Simulation summary

## Ba3Pd3Zn [Cmcm]
r2SCAN results
E_form: -0.54 eV atom⁻¹

## Sn4AsSe3 [I4/mmm]
r²SCAN+rVV10 results
Sn 5s orbital occupancy per atom: 1.8
mean energy of the filled tin 5s states measured from the Fermi level: -6.23 eV
Sn 5p orbital occupancy per atom: 1.9
As 4s orbital occupancy per atom: 1.7
mean energy of the filled arsenic 4s states measured from the Fermi level: -10.78 eV
As 4p orbital occupancy per atom: 3.6

## TlBrF2 [C2/m]
HSE06 results
calculated band gap E_g: 2.53 eV

## HfZnGe [I4/mmm]
r2SCAN results
magnitude of the Zn quadrupole coupling constant: 8.03 MHz
maximum zinc nuclear quadrupole resonance (NQR) frequency: 2.37 MHz
principal component of the electric field gradient at the germanium site: 4.29 ×10²¹ V/m²
electric field gradient asymmetry η at the germanium nucleus: 0.00
magnitude of the Ge quadrupole coupling constant: 20.3 MHz
maximum germanium nuclear quadrupole resonance (NQR) frequency: 3.38 MHz

## Ba2Pt8As [Amm2]
r2SCAN results
unscreened plasma energy of the conduction electrons: 3.22 eV
minimum unscreened ħω_p over polarizations: 2.53 eV
−ε′/ε″ (633 nm): 0.17
solar absorptance α_s (opaque): 40 %
T_lum (film thickness 10 nm): 23 %
energy width ΔE of the hyperbolic window: 0.00 eV

## CaLa2Ru [C2/m]
r2SCAN results
CIE L*: 77
CIE 1976 a* coordinate: 0.00
colour coordinate b*: 0.00
CIELAB chroma C*: 0.00

## RbUCl6 [R-3m]
r²SCAN+U results
hole effective mass in the ab plane: 35 m_e

## TiFe6P4 [P-6m2]
r2SCAN results
mean Bader charge on titanium atoms: 1.51 e
mean Bader charge on iron atoms: 0.34 e
mean Bader charge on phosphorus atoms: -0.88 e

## SrLa2P2N6 [P-1]
r2SCAN results
E_above_hull: 111 meV per atom
cohesion energy: 5.29 eV atom⁻¹
density ρ: 5.01 g/cm3

## BiCo2GaS6 [P2_1/m]
r2SCAN results
elastic constant C44: 41.6 GPa
elastic constant C55: 22.9 GPa
elastic constant C66: 39.5 GPa
elastic constant C15: -0.4 GPa
elastic constant C25: -2.8 GPa
elastic constant C35: -14.3 GPa

## C13H10BrNO2 [P-1]
r²SCAN+rVV10 results
mean Bader charge on carbon atoms: 0.16 e
mean Bader charge on hydrogen atoms: 0.18 e
mean Bader charge on oxygen atoms: -1.21 e
mean Bader charge on nitrogen atoms: -1.34 e
mean Bader charge on bromine atoms: -0.10 e

## CaRuIrP2 [I-4m2]
r2SCAN results
real part of the dielectric constant at a wavelength of 633 nm: 5.8
optical dielectric constant (imaginary part, 633 nm): 18